rock-salt YbS was studied in PBEsol, where its ωTO(Γ) equals 241 cm⁻¹. As measured, it has a zone-centre TO phonon of 203 cm⁻¹ (77 K, IR).
tetragonal BiOI was studied in HSEsol (remark: the highest polar mode's), where its ωTO(Γ) equals 469 cm⁻¹.
Within PBE+D3, wurtzite BeO (space group P63mc) (remark: the highest polar mode's) is found to have an ωTO(Γ) of 732 cm⁻¹. When BeO (P63mc) is measured, the zone-centre TO phonon is 684 cm⁻¹ (wurtzite, single crystal, A1).
Within OFR2, zinc-blende CuBr is found to have an ωTO(Γ) of 146 cm⁻¹. Experimentally, CuBr (F-43m) has a zone-centre TO phonon of 125 cm⁻¹ (zincblende).
Within MS2, diamond (C) is found to have an ωTO(Γ) of 1366 cm⁻¹ and a wavenumber of the LO mode at the zone centre of 1366 cm⁻¹. Experimentally, it has a zone-centre TO phonon of 1332 cm⁻¹ (diamond, first-order Raman shift) and a zone-centre LO phonon of 39.9 THz (diamond, 300 K, degenerate TO/LO mode, Raman spectroscopy).
perovskite KCoF3 (space group Pm-3m) was studied in PBE0 (remark: the highest polar mode's), where its ωTO(Γ) equals 220 cm⁻¹.
platinum selenide (PtSe2) (space group P-3m1, #164) was studied in PBE0 (remark: it relaxed far from the starting structure; the highest polar mode's), where its ωTO(Γ) equals 244 cm⁻¹.
cubic GaP was studied in HSE06, where its ωTO(Γ) equals 362 cm⁻¹. Experimentally, it has a zone-centre TO phonon of 366 cm⁻¹ (zincblende, 298 K).
Within PET-OMat, harmonic, on a structure that the potential relaxed and DFT didn't, villiaumite (NaF) is found to have an ωTO(Γ) of 228 cm⁻¹. When it is measured, the zone-centre TO phonon is 239 cm⁻¹ (rock-salt, neutron scattering).
rock-salt EuTe (space group Fm-3m) was studied in HSE06, where its ωTO(Γ) equals 101 cm⁻¹. When EuTe (Fm-3m) is measured, the zone-centre TO phonon is 111.7 cm⁻¹ (2 K, IR measurements).
Within PET-OMat, harmonic, on a structure that the potential relaxed and DFT didn't, zinc-blende ZnS is found to have an ωTO(Γ) of 260 cm⁻¹. Experiment gives it a zone-centre TO phonon of 279 cm⁻¹ (zincblende).
ZnAl2O4 spinel was studied in r2SCANh (remark: the highest polar mode's), where its ωTO(Γ) equals 666 cm⁻¹.
Within vdW-DF2, rock-salt NaBr (space group Fm-3m) is found to have an ωTO(Γ) of 127 cm⁻¹. Experimentally, NaBr (Fm-3m) has a zone-centre TO phonon of 133 cm⁻¹ (table mostly at 300 K).
1T-ZrSe2 was studied in B3LYP (remark: it relaxed far from the starting structure; the highest polar mode's), where its ωTO(Γ) equals 251 cm⁻¹.
Within r2SCAN+rVV10, Li2GeO3 (space group Cmc2_1, #36) (remark: the highest polar mode's) is found to have an ωTO(Γ) of 813 cm⁻¹.
scheelite-type CaWO4 was studied in PBE (remark: the highest polar mode's), where its ωTO(Γ) equals 769 cm⁻¹.
Within vdW-DF2, rock-salt PbSe (space group Fm-3m, #225) (remark: negative for an imaginary frequency, so the structure is unstable in this method) is found to have an ωTO(Γ) of -23.3 cm⁻¹. Measurements on it find a zone-centre TO phonon of 44 cm⁻¹ (300 K).
Within rVV10, zinc telluride (ZnTe) (space group F-43m, #216) is found to have an ωTO(Γ) of 167 cm⁻¹. Experimentally, ZnTe (F-43m) has a zone-centre TO phonon of 177 cm⁻¹ (zincblende, bulk sample).
chalcopyrite ZnSnP2 was studied in PBE (remark: the highest polar mode's), where its ωTO(Γ) equals 337 cm⁻¹.
Within revPBE, diamond cubic Si (space group Fd-3m, #227) is found to have an ωTO(Γ) of 500 cm⁻¹ and a wavenumber of the LO mode at the zone centre of 500 cm⁻¹. As measured, it has a zone-centre TO phonon of 521 cm⁻¹ (diamond, single crystal, unstressed, Raman) and a zone-centre LO phonon of 508 cm⁻¹ (diamond, 290 K).
Within MS2, zinc-blende GaAs (space group F-43m, #216) is found to have an ωTO(Γ) of 268 cm⁻¹. When it is measured, the zone-centre TO phonon is 269 cm⁻¹ (zincblende, 300 K, high-resistivity, oscillator fit to infrared data).
aluminum nitride (AlN) (space group F-43m, #216) was studied in OFR2, where its ωTO(Γ) equals 654 cm⁻¹. As measured, it has a zone-centre TO phonon of 655 cm⁻¹ (zincblende).
Within r2SCAN0, zinc-blende InP is found to have an ωTO(Γ) of 307 cm⁻¹. In experiments on it, the zone-centre TO phonon is 37.1 meV (Raman scattering).
Within r2SCAN+D3, galena (PbS) (space group Fm-3m, #225) is found to have an ωTO(Γ) of 58.4 cm⁻¹. Experimentally, it has a zone-centre TO phonon of 8.2 meV (far-infrared reflection).